Computed values

Q: What does DFT-r2SCAN give for Hf on Ru's site in amorphous Ru72B28 (mean over sites) (remark: not checked against measurements; a learned potential made the glass; some hops differ from the host atom's; only 1 site gave a value; sites were chosen for an easy hop of the host's atom)?
A: The binding energy to a neighboring Ru vacancy (positive = attractive) is 0.31 eV.

Q: What does PBEsol on r2SCAN geometries give for K_Ru in a-Ru80P20 (mean value over the sites sampled) (remark: not checked against measurements; a learned potential made the glass; only 1 site gave a value; sites were chosen for an easy hop of the host's atom)?
A: The binding energy to a neighboring Ru vacancy (positive = attractive) is 1.17 eV.

Q: What does DFT-r2SCAN give for Pd_Ru in a-Ru46W28N26 (mean value over the sites sampled) (remark: not checked against measurements; a learned potential made the glass; only 1 site gave a value; sites were chosen for an easy hop of the host's atom)?
A: The binding energy to a neighboring Ru vacancy (positive = attractive) is 0.37 eV.

Task: estimate the DFT-r2SCAN result for K_Ru in a-Ru70Ta30 (mean value over the sites sampled) (remark: not checked against measurements; a learned potential made the glass; some hops differ from the host atom's; only 1 site gave a value; sites were chosen for an easy hop of the host's atom).
Answer: binding energy to a neighboring Ru vacancy (positive = attractive) 2.85 eV